Simulation summary

V3W3Cr (P-1) / r²SCAN / density of states at the Fermi level 0.69 per eV per atom
monoclinic Y<sub>6</sub>GeP<sub>2</sub>Se<sub>3</sub> (C2/m, #12) / r²SCAN / density of states at the Fermi level 0.29 per eV per atom